C4H7CuNO5 (space group P21/c) was studied in HSE06, where its calculated bandgap equals 4.0 eV.

Within r²SCAN+rVV10, SrSbAs (space group Cmm2, orthorhombic) is found to have an imaginary part of the interband dielectric function at 3 eV of 6.6 and an imaginary part of the interband dielectric function at 5 eV of 8.0.

Within r²SCAN, LuAlSi (space group Cmcm, orthorhombic) is found to have a number of 5d electrons per lutetium atom in filled states of 2.4, a lutetium 5d band centre (filled states only, Fermi level at zero) of -2.76 eV, a number of 4f electrons per lutetium atom in filled states of 14, a lutetium 4f band centre (filled states only, Fermi level at zero) of -4.83 eV, a number of 3p electrons per aluminum atom in filled states of 2.1 and an aluminum 3p band centre (filled states only, Fermi level at zero) of -4.37 eV.

Within r²SCAN, Rb3RhF7 (space group Cm, monoclinic) is found to have a saturation magnetisation μ_0M_s of 0.055 T.